crystal & symmetry & functional & result \\
\hline
Cs$_{2}$Au$_{2}$Hg & C2/c, No. 15 & r2SCAN & electron effective mass for density of states calculations 2.0 m_0; CB effective density of states at 300 K 7.3e+19 per cm³; energy of the next conduction band above the lowest one 0.39 eV; hole mass 0.49 m_0; valence band DOS mass 0.56 m_0; effective density of states for holes at T = 300 K 1.1e+19 per cm³ \\
Na$_{2}$CoU$_{2}$(C$_{2}$O$_{4}$)$_{6}$·4H$_{2}$O & P$\bar{1}$, No. 2 & r²SCAN+U & electron effective mass for density of states calculations 13 m_0; CB effective density of states at 300 K 1.1e+21 per cm³; energy separation to the next conduction band of the same spin 0.00 eV; separation between the spin-up and spin-down conduction band minima 0.81 eV; hole mass 16 m_0; valence band DOS mass 7.1 m_0 \\
MgZn$_{2}$As$_{2}$ & P$\bar{3}$m1, No. 164 & r2SCAN & electron effective mass for density of states calculations 0.69 m_0; CB effective density of states at 300 K 1.4e+19 per cm³; energy of the next conduction band above the lowest one 1.23 eV; hole mass 0.76 m_0; valence band DOS mass 1.4 m_0; effective density of states for holes at T = 300 K 4.2e+19 per cm³ \\
Li$_{2}$MgSnBr$_{6}$ & R3, No. 146 & r²SCAN+rVV10 & electron effective mass for density of states calculations 1.1 m_0; CB effective density of states at 300 K 3e+19 per cm³; energy of the next conduction band above the lowest one 0.45 eV; hole mass 3.6 m_0; valence band DOS mass 13 m_0; effective density of states for holes at T = 300 K 1.2e+21 per cm³ \\
Li3Nd2PmSe6 & C2/m & r2SCAN & electron effective mass for density of states calculations 1.1 m_0; CB effective density of states at 300 K 3e+19 per cm³; energy of the next conduction band above the lowest one 0.55 eV; hole mass 0.74 m_0; valence band DOS mass 1.4 m_0; effective density of states for holes at T = 300 K 4.3e+19 per cm³ \\
SrFeAlO$_{4}$ & I$\bar{4}$, No. 82 & r²SCAN+U & electron effective mass for density of states calculations 39 m_0; CB effective density of states at 300 K 6.2e+21 per cm³; energy separation to the next conduction band of the same spin 0.14 eV; hole mass 21 m_0; valence band DOS mass 19 m_0; effective density of states for holes at T = 300 K 2e+21 per cm³ \\
CsAlF$_{4}$ & I4/mcm, No. 140 & r2SCAN & electron effective mass for density of states calculations 0.48 m_0; CB effective density of states at 300 K 8.4e+18 per cm³; energy of the next conduction band above the lowest one 1.42 eV; hole mass 21 m_0; valence band DOS mass 18 m_0; effective density of states for holes at T = 300 K 1.9e+21 per cm³ \\
Be$_{2}$Ge$_{2}$As$_{3}$P & C2, No. 5 & r2SCAN & electron effective mass for density of states calculations 0.57 m_0; CB effective density of states at 300 K 1.1e+19 per cm³; energy of the next conduction band above the lowest one 0.01 eV; hole mass 0.33 m_0; valence band DOS mass 0.66 m_0; effective density of states for holes at T = 300 K 1.3e+19 per cm³ \\
Tl2SnI4 & Cmmm & r²SCAN+rVV10 & electron effective mass for density of states calculations 0.92 m_0; CB effective density of states at 300 K 2.2e+19 per cm³; energy of the next conduction band above the lowest one 0.27 eV; hole mass 0.43 m_0; valence band DOS mass 0.42 m_0; effective density of states for holes at T = 300 K 6.8e+18 per cm³ \\
CuMn$_{2}$Fe$_{3}$(PO$_{4}$)$_{6}$ & P1, No. 1 & r²SCAN+U & electron effective mass for density of states calculations 2.4 m_0; CB effective density of states at 300 K 9.3e+19 per cm³; energy separation to the next conduction band of the same spin 0.33 eV; separation between the spin-up and spin-down conduction band minima 2.20 eV; hole mass 4.7 m_0; valence band DOS mass 4.1 m_0 \\
PbV$_{2}$Cl$_{6}$ & P$\bar{3}$1m, No. 162 & r²SCAN+U+rVV10 & electron effective mass for density of states calculations 4.5 m_0; CB effective density of states at 300 K 2.4e+20 per cm³; energy separation to the next conduction band of the same spin 0.00 eV; hole mass 3.9 m_0; valence band DOS mass 5.6 m_0; effective density of states for holes at T = 300 K 3.4e+20 per cm³ \\
Na$_{3}$PdIn$_{2}$O$_{6}$ & C2/m, No. 12 & r2SCAN & electron effective mass for density of states calculations 5.2 m_0; CB effective density of states at 300 K 3e+20 per cm³; energy separation to the next conduction band of the same spin 0.34 eV; hole mass 8.3 m_0; valence band DOS mass 6.4 m_0; effective density of states for holes at T = 300 K 4.1e+20 per cm³ \\
Na$_{5}$ReN$_{4}$ & Pmmn, No. 59 & r2SCAN & electron effective mass for density of states calculations 1.4 m_0; CB effective density of states at 300 K 4.3e+19 per cm³; energy of the next conduction band above the lowest one 0.43 eV; hole mass 3.1 m_0; valence band DOS mass 2.9 m_0; effective density of states for holes at T = 300 K 1.3e+20 per cm³ \\
K3AlTe3 & P21/c & r²SCAN+rVV10 & electron effective mass for density of states calculations 1.0 m_0; CB effective density of states at 300 K 2.7e+19 per cm³; energy of the next conduction band above the lowest one 0.22 eV; hole mass 1.9 m_0; valence band DOS mass 3.0 m_0; effective density of states for holes at T = 300 K 1.3e+20 per cm³ \\
Zn$_{2}$MnS$_{3}$ & Cc, No. 9 & r2SCAN & electron effective mass for density of states calculations 0.74 m_0; CB effective density of states at 300 K 1.6e+19 per cm³; energy separation to the next conduction band of the same spin 0.06 eV; hole mass 1.8 m_0; valence band DOS mass 3.2 m_0; effective density of states for holes at T = 300 K 1.4e+20 per cm³ \\
spinel Li$_{2}$ZnMn$_{3}$O$_{8}$ & - & r²SCAN+U & electron effective mass for density of states calculations 1.7 m_0; CB effective density of states at 300 K 5.4e+19 per cm³; energy separation to the next conduction band of the same spin 0.00 eV; separation between the spin-up and spin-down conduction band minima 0.82 eV; hole mass 14 m_0; valence band DOS mass 12 m_0 \\